Computed values

When CaPb2SnTe4 (P2/m) is calculated with DFT-PBEsol, the energy of formation is -0.66 eV/atom. We ran HSEsol on H1 La1 S2 (P2_1/m, #11) and found that its calculated band gap is 3.14 eV. We ran DFT-r2SCAN on an Au1 Bi1 Sn1(110) slab (F-43m, #216) (7.2 Å film) and found that its mean distance to the nearest neighbour is 2.857 Å, its distance between the film's outermost nuclei is 5.001 Å and its shortest distance between two atoms is 2.767 Å. When a Te-on-S substitution (site 2 of 3) in ordered VPtS1.5Se2.5 (Cm, #8) (1 in 6) is calculated with PET-OMat-S+D3(BJ) (machine-learned potential), the substitution energy is 0.76 eV. When Al4 Fe1 Y1 (Pmma, #51) is calculated with r2SCAN+rVV10, the density of states within about 0.4 eV of the Fermi level is 0.475 states/eV per atom. When an ordered In0.8Al0.2N(010) slab (Cm, #8) (3.4 Å film) is calculated with r2SCAN+D3(BJ), the surface energy is 1.50 J/m2. We ran PET-OMat-S (machine-learned potential) on Mg3RuRh2Sn3 (P-62m) and found that its bulk modulus is 101 GPa. When a Ge1 Pt1 Zr2(010) slab (P2_1/m, #11) (5.9 Å film) is calculated with DFT-r2SCAN, the surface energy is 1.87 J/m2. We ran DFT-r2SCAN on neutral O in an interstitial position in Al3 Ge1 Pd3 Pt1 (R3, #146) (32-atom cell, from the pure elements) and found that its defect formation energy is -1.03 eV. We ran DFT-r2SCAN on Pt substituting for Si in In2Si2O7 (Fd-3m) (1 in 8) and found that its lattice constant a is 9.526 Å, its mean distance from the doped site to its 6 nearest neighbours is 1.989 Å and its change in volume per atom is 2.648 %. We ran vdW-DF2 on Ti6Cr2C3N5 (P1) and found that its density of states within about 0.4 eV of the Fermi level is 0.341 states/eV per atom, its spin polarisation near the Fermi level is -13.92 % and its largest spin moment on one atom is 2.018 μB. We ran r2SCAN+rVV10+SOC on In1 Sn2 (I4/mmm, #139) (remark: doubtful) and found that its mean Fermi velocity is 11.39 10⁵ m/s. We ran DFT-HSE06 on the (101) surface of FePt4Pd (P4/mmm) (10.6 Å film) (remark: doubtful) and found that its work function is 4.98 eV. We ran SevenNet-0 (machine-learned potential) on Mg3 Pt1 Ru2 Sn3 (P-62m, #189) and found that its elastic constant C44 is 30.44 GPa, its Poisson's ratio (Hill average) is 0.352, its longitudinal speed of sound in a polycrystal is 4.125 km/s, its transverse speed of sound in a polycrystal is 1.971 km/s and its elastic Debye temperature is 251.7 K. We ran HISS+SOC on a Bi1 Ca1 I1 O2(100) slab (I4mm, #107) (4.0 Å film) and found that its ionization energy is 6.31 eV. When a Hf3 Ru1 Zn2(110) slab (P4/mmm, #123) (9.1 Å film) is calculated with DFT-PBEsol, the surface energy is 1.98 J/m2. When an Al4 Pd5 Ta1(110) slab (P4/mmm, #123) (8.4 Å film) is calculated with PET-OMat-S (machine-learned potential), the surface energy is 1.31 J/m2. When a Ge-on-Au substitution in purple plague (AuAl2) (Fm-3m, #225) (1 in 8) is calculated with DFT-r2SCAN, the substitution energy is 1.45 eV. When a Co2 N2 Sr1(101) slab (I4/mcm, #140) (12.1 Å film) is calculated with r2SCAN+rVV10, the surface energy is 1.44 J/m2. When inverse Heusler Fe2CoGe is calculated with PBEsol+DMFT, the largest lasting moment of a d shell in the paramagnet is 2.455 μB and the largest instantaneous moment of a d shell is 2.681 μB. We ran DFT-r2SCAN on a neutral vacant Se site (site 5 of 5) in ordered Pb2SnSe2.5Te0.5 (P3m1, #156) (36-atom cell) and found that its mean outward shift of the defect site's first shell of neighbours is -0.096 Å and its largest shift of a host atom is 0.140 Å. When the (001) surface of VCr2 (I4/mmm) (8.6 Å film) is calculated with DFT (LDA), the net moment is 0.61 μB/atom. We ran DFT-r2SCAN on B substituting for C in BeCN2 (I-4m2) (1 in 9) and found that its substitution energy is 0.79 eV. We ran DFT-r2SCAN on a neutral N interstitial in VPt2Pd (P4/mmm) (32-atom cell) and found that its density of states within about 0.4 eV of the Fermi level is 0.878 states/eV per atom, its spin polarisation near the Fermi level is 51.48 %, its net spin moment of the cell is 12.2 μB and its largest spin moment on one atom is 1.724 μB.